Computed values

[HSE06+SOC] RbH2PO4·H2O (P2_1/c), valence-band holes (remark: The holes are so heavy that they may hop rather than move in bands, which the calculation assumes): max. power factor/τ (T = 300 K) = 2.6 ×10¹⁰ W/(m K² s)
[HSE06+SOC] 21H-SiC, valence-band holes: thermopower at 600 K for a doping level of 1e+18 cm⁻³ = 699 μV K⁻¹, thermopower at 600 K for a doping level of 1e+19 cm⁻³ = 501 μV K⁻¹, thermopower at 600 K for a doping level of 1e+20 cm⁻³ = 307 μV K⁻¹, thermopower at 600 K for a doping level of 1e+21 cm⁻³ = 130 μV K⁻¹
[DFT (r2SCAN)] Fe2AlSi (Pm-3m): energy of the lowest plasmon mode = 23.12 eV
[DFT (r2SCAN)] CaB5O7F3 (Cmc2_1), at 300 K: lattice thermal conductivity κL in the a direction = 2.7 W/m·K, κL,b = 1.9 W/m·K, lattice thermal conductivity κl in the c direction = 2.9 W/m·K
[r²SCAN+SOC] Cr4GaC2P (P-6m2): magnetocrystalline anisotropy K = 0.15 MJ/m³, E_MAE = 0.022 meV per magnetic atom
[r²SCAN+SOC] VMnCoGe (F-43m): μ_orb of Mn (spins ∥ c) = 0.007 μB, orbital magnetic moment of manganese with spins along the a axis = 0.011 μB
[r²SCAN+rVV10] ZnGeP2(101)/CuAlS2(101) junction, fit 2 (remark: this method missed its lab check): hole barrier from the film into the substrate = 0.30 eV, electron barrier from the substrate into the film = -0.54 eV
[DFT (r2SCAN)] IrPt4 (I4/m), 193Ir Mössbauer parameters: quadrupole splitting ΔEQ of Ir = 0.00 mm/s, principal EFG component Vzz at the Ir site = -0.028 ×10²¹ V/m², (Vxx − Vyy)/Vzz at the Ir site = 0.00
[DFT (r2SCAN)] AgCrOF4 (P-1): mean spins by Hirshfeld partitioning (Cr) = 1.87 μB
[HSE06+SOC] NaYO2 (C2/c), electrons in the conduction band: thermopower at 900 K for a doping level of 1e+18 cm⁻³ = -651 μV K⁻¹, thermopower at 900 K for a doping level of 1e+19 cm⁻³ = -455 μV K⁻¹, thermopower at 900 K for a doping level of 1e+20 cm⁻³ = -276 μV K⁻¹, thermopower at 900 K for a doping level of 1e+21 cm⁻³ = -134 μV K⁻¹
[DFT (r2SCAN)] Pd4Pt4Zn (I4/mmm): principal EFG component Vzz at the Pt site = 2.28 ×10²¹ V/m², (Vxx − Vyy)/Vzz at the Pt site = 0.08
[HSE06+SOC] hexagonal-diamond Ge (P63/mmc): intrinsic electrical conductivity in the a direction divided by the relaxation time at 300 K = 0.0040 ×10¹⁸ per Ω m s, intrinsic electrical conductivity in the a direction divided by the relaxation time at 600 K = 0.19 ×10¹⁸ per Ω m s, intrinsic electrical conductivity in the a direction divided by the relaxation time at 900 K = 0.94 ×10¹⁸ per Ω m s, undoped conductivity σ along lattice vector c divided by scattering time τ at 300 K = 0.00059 ×10¹⁸ per Ω m s, undoped conductivity σ along lattice vector c divided by scattering time τ at 600 K = 0.047 ×10¹⁸ per Ω m s
[DFT (r2SCAN)] NpOS (P4/nmm): (Vxx − Vyy)/Vzz at the O site = 0.07
[DFT (r2SCAN)] Nb6FeAl (Pm-3): antiferromagnetic ordering temperature = 203 K, magnetic transition temperature (MFA) = 300 K, Weiss temperature θW = -467 K
[r²SCAN+rVV10] Ag2HgCl4 (I-4): principal EFG component Vzz at the Hg site = 20.8 ×10²¹ V/m², (Vxx − Vyy)/Vzz at the Hg site = 0.00, Hg quadrupolar coupling constant CQ (absolute value) = 195 MHz, highest-frequency Hg NQR line = 97.4 MHz
[DFT (r2SCAN)] Cu3POSe3 (Cm): one-dimensional rms displacement of Cu atoms at 0 K = 0.057 Å, one-dimensional rms displacement of P atoms at 0 K = 0.046 Å, one-dimensional rms displacement of O atoms at 0 K = 0.064 Å, one-dimensional rms displacement of Se atoms at 0 K = 0.044 Å